{"compound": "single Au adatom at a triangular-microfacet step edge (B step) on the (111) face of Al", "method": "RPBE", "remark": "the same calculation in r2SCAN+rVV10 missed its lab check on metal adatoms", "adatom binding energy at the foot of the step, relative to the free atom (negative if bound) [eV]": -3.409}